Simulation summary

crystal & space group & system & method & remark & result \\
\hline
gaseous Mo(CO)4(PMe3) & - & name: tetracarbonyl(trimethylphosphine)molybdenum & G0W0@ωB97X-D3(BJ)//ωB97X-D3(BJ) & not checked against measurements & ionisation energy of occupied level 19, counted from the highest, degenerate levels grouped 18.3 eV; ionisation energy of occupied level 20, counted from the highest, degenerate levels grouped 18.6 eV; ionisation energy of occupied level 21, counted from the highest, degenerate levels grouped 23.0 eV; ionisation energy of occupied level 22, counted from the highest, degenerate levels grouped 24.9 eV; ionisation energy of occupied level 23, counted from the highest, degenerate levels grouped 33.3 eV; ionisation energy of occupied level 24, counted from the highest, degenerate levels grouped 34.0 eV \\
amorphous In-Ga-Zn oxide (In:Ga:Zn = 1:3:6) & - & O atom (bonded to 2 Ga and 1 Zn at 1.84 to 1.99 Å), defect-free, quenched sample 7 & HSE06 on r²SCAN geometries & such values missed their lab check; a learned potential made the glass & C_Q (e²qQ/h) of ¹⁷O 5.41 MHz \\
amorphous HfO2 surface with 6.7 OH groups per nm² & - & band of the O-H stretch of hydrogen-bonded OH bonded to two Hf (one mode per cell) at the reacting site before the step O-H* + MoO2Cl2 → O-MoO2Cl* + HCl, 1.2 nm² surface cell & r²SCAN+rVV10 & one small patch, and a learned potential made the glass & ⟨d⟩ of the stretching bonds 0.978 Å; longitudinal interatomic force constant (Cartesian IFC) of the bond 43.0 eV/Å²; HB length (H...O) 2.18 Å \\
extra Sn atom in OSG (SiCOH) with a CH3:Si ratio of 1:3 & - & net charge 0, mean of the cells & r²SCAN & not checked against measurements; the glass is a bond-switching model; an electronic state is unsure & migration barrier over 10 Å from the lowest-energy site 2.09 eV \\
single Ru adatom at an A step (with a square microfacet) of Re(0001) & - & - & transition-state theory on PBEsol with r²SCAN+rVV10's prefactor & the same calculation in r2SCAN+rVV10 missed its lab check on barriers & terrace hopping rate per path at 25 °C 62 s⁻¹; terrace hopping rate per path at 100 °C 9400 s⁻¹; terrace hopping rate per path at 250 °C 2.9e+06 s⁻¹; terrace hopping rate per path at 400 °C 6.8e+07 s⁻¹ \\
amorphous multicomponent oxide with In, Ga and Zn cations in a mole ratio of 3:1:1 & - & O atom (bonded to 4 In; 3.67 Å from the defect) at interstitial H (charge +1; as a hydroxyl; nearest metals Ga at 2.4 Å, In at 2.6 Å, Ga at 2.6 Å, In at 2.9 Å and In at 2.9 Å) & r²SCAN & such values missed their lab check; a learned potential made the glass & C_Q (e²qQ/h) of ¹⁷O 2.11 MHz; EFG asymmetry parameter η 0.75 \\
clean Ge(100)-p(2×2) surface with asymmetric dimers & - & adsorbed product of the step MeOH → OMe* + H* (MeOH dissociates at a bond to H), 0.78 nm⁻² coverage & r²SCAN on r²SCAN+rVV10 geometries & the product may have lower forms & adsorbate-induced VL shift vs. the surface before adsorption 0.07 eV \\
alpha-quartz GeO2 & P3_121, #152 & pair made of an interstitial H atom and a substitutional F impurity at the O site, charge +1, spin 1/2, about C1 symmetry, nucleus: O with 2 Ge at 1.74 to 1.76 Å, 3.24 Å from the atom with the most spin & HSE06 & this charge is never the stable one & isotropic hyperfine parameter a for ¹⁷O -11.0 MHz; electron–nuclear dipolar coupling constant T for ¹⁷O (A∥ = A_iso + 2T) -2.15 MHz; quadrupolar coupling constant χ of oxygen-17 -7.51 MHz; EFG asymmetry parameter η 0.53; spin-up minus spin-down electron count in the atom's Voronoi cell 0.019 electrons; s-orbital spin population in the atom's PAW sphere 0.001 electrons \\
fluorinated ZnO(10-10) (wurtzite, rearranged, with F) + 1.5 adsorbed HF per nm² & - & reaction HF(g) → HF(surface, split or whole), 1.34 nm² supercell & HSE06//r²SCAN+rVV10 & not checked against measurements; a rebuilt layer, which a real surface needn't reach & mean ΔE_rxn from zero up to this coverage -0.56 eV; mean differential reaction energy over the coverage step from 0.7 per nm² to this coverage -0.53 eV \\
gas-phase proton-transfer reaction MoO2Cl2 + HBr → MoO2BrCl + HCl & - & - & transition-state theory with Eckart tunneling on ωB97M-V//ωB97X-D3(BJ) & this method missed its lab check on rates & base-10 logarithm of the limiting high-pressure rate constant k∞ in cm³ molecule⁻¹ s⁻¹ at 100 °C -21.5; base-10 logarithm of the limiting high-pressure rate constant k∞ in cm³ molecule⁻¹ s⁻¹ at 200 °C -19.8; base-10 logarithm of the limiting high-pressure rate constant k∞ in cm³ molecule⁻¹ s⁻¹ at 300 °C -18.6; base-10 logarithm of the limiting high-pressure rate constant k∞ in cm³ molecule⁻¹ s⁻¹ at 400 °C -17.8 \\
amorphous multicomponent oxide with In, Ga and Zn cations in a mole ratio of 10:1:1 & - & O atom (bonded to 2 In and 2 Zn; 3.11 Å from the defect) at interstitial H (charge -1; as H on metal; nearest metals In at 1.9 Å, In at 2.1 Å, Ga at 2.3 Å, Ga at 2.6 Å and In at 2.8 Å) & r²SCAN & such values missed their lab check; a learned potential made the glass; usually not the lowest form at this charge; the sign means little, as η is near 1 & C_Q (e²qQ/h) of ¹⁷O 2.93 MHz; EFG asymmetry parameter η 0.95 \\
otherwise adsorbate-free InP(110) surface & - & reaction Ga(CH3)2* → GaCH3* + CH3* (decomposition of an adsorbed fragment; the group's CH3 moves to a surface In atom that is bonded to its site, and its Ga atom bonds to a surface P atom that is two bonds from its site) at two bonded surface atoms (In-CH3 and P-Ga(CH3)2), 1.47 nm² supercell & r²SCAN+rVV10 & not checked against measurements & E_rxn 0.34 eV; ΔEr (product at best site found) 0.25 eV \\